Simulation summary

Zr8OsRu [P-1], ε = +1.6% along [001], all other strain components zero by PET-OMat-S (machine-learned potential) -> E(ε) − E(0) 3.036 meV atom⁻¹, uniaxial normal stress (compression negative) 2.834 GPa
Zr2SnTiTe8 [C2/m], biaxial ε∥ = +3%, (001) plane by rev-vdW-DF2 (remark: doubtful) -> E(ε) − E(0) 9.956 meV atom⁻¹
CH7N7O4 [Pc], biaxial ε∥ = +3.6%, (001) plane by rVV10 -> E(ε) − E(0) 1.137 meV atom⁻¹, direction-averaged in-plane stress σip (positive for tension) 0.532 GPa
C4H5NO4Se [P-1], ε_[010] = +2.4%, uniaxial by r²SCAN+D3(BJ) (remark: doubtful: a label or description may not fit the structure that was computed) -> E(ε) − E(0) 0.147 meV atom⁻¹, uniaxial normal stress (compression negative) 0.207 GPa
SrAl2O4 [P21], biaxial ε∥ = -0.5%, (010) plane by PET-OMat-S (machine-learned potential) -> E(ε) − E(0) 0.336 meV atom⁻¹, direction-averaged in-plane stress σip (positive for tension) -0.749 GPa
Ga3Al2P4Sb [R3m], biaxial ε∥ = -2.25%, (11-20) plane by GFN1-xTB (tight binding) -> E(ε) − E(0) 9.437 meV atom⁻¹, direction-averaged in-plane stress σip (positive for tension) -3.016 GPa
Sc2Pd4ZnIn [R-3m], (11-20) biaxial strain, ε∥ = +1.5%, ε⊥ = 0 by PET-OMAD-S (machine-learned potential) -> E(ε) − E(0) 6.167 meV atom⁻¹, direction-averaged in-plane stress σip (positive for tension) 3.902 GPa
Ba2MnSe4 [Fmmm], ε_[100] = -1%, uniaxial by PET-OMat-S (machine-learned potential) (remark: not the ground state) -> E(ε) − E(0) 0.442 meV atom⁻¹, uniaxial normal stress (compression negative) -0.502 GPa